| compound | space group | case | theory | remark | result |
|---|---|---|---|---|---|
| hexagonal BaSi4O9 | No. 188 | point defect P_Si, Wyckoff site 6k, x = 0.45, y = 0.03, z = 0.25 | r2SCAN with HSE06 band edges | - | (+1/-1) level relative to the valence band maximum 4.82 eV; (+1/-1) level's depth below the conduction band minimum 1.36 eV |
| orthorhombic MgSiN2 | No. 33 | point defect Vac_Si | r2SCAN with HSE06 band edges | - | number of singly occupied orbitals in the -3 charge state 1; number of singly occupied orbitals in the -4 charge state 0.00 |
| triclinic C3H8Cl5N2NaO2Os | No. 2 | (001) surface, H-terminated, with C, H, half a layer of C, half a layer of H, half a layer of C, N, N and H beneath | r2SCAN+rVV10 | - | half the trace of the surface stress tensor (tensile positive) 0.0 N/m |
| ZrPd0.75Ir0.25Ge | No. 62 | randomly substituted solid solution | DFT (r2SCAN) | - | volume per atom 17.0 A^3/atom |
| orthorhombic La2InBi5 | No. 65 | (010) surface, InBi3-terminated, with La beneath | r2SCAN+rVV10 | - | workfunction 4.42 eV |
| orthorhombic Hf4C3O | No. 65 | - | DFT (r2SCAN) | - | calculated band gap including spin-orbit coupling 0.00 eV |
| monoclinic ZnGeAsP | No. 9 | point defect C_As, optimal growth conditions for forming the defect | r2SCAN with HSE06 band edges | - | defect formation energy at mid-gap 1.91 eV |
| monoclinic ordered CaSe0.2S0.8 | No. 12 | point defect Vac_Se | r2SCAN with HSE06 band edges | further charges may be stable | (+2/+1) level relative to the valence band maximum 1.58 eV; (+2/+1) level's depth below the conduction band minimum 1.66 eV; (+1/0) level relative to the valence band maximum 2.67 eV; (+1/0) level's depth below the conduction band minimum 0.56 eV |
| monoclinic Zn2(BO3)(OH) | No. 4 | (10-1) surface, OH-terminated, with Zn beneath, from the bulk band edges | hybrid DFT (HSE06) | - | CBM depth below vacuum 1.54 eV |
| scheelite-type HfSiO4 | I41/a | (110) surface, ending in 2 O over HfSi | DFT (r2SCAN) | - | surface energy σ 1.62 J/m² |
| Ru3Al2B2 | Cmmm | (111) surface, ending in B over Ru | DFT (r2SCAN) | - | half the trace of the surface stress tensor (tensile positive) 4.6 N/m |
| Zr0.5Cr0.5B2 | No. 191 | randomly substituted solid solution | DFT (r2SCAN) | - | mean abs. μ_spin in Cr spheres 2.25 μB |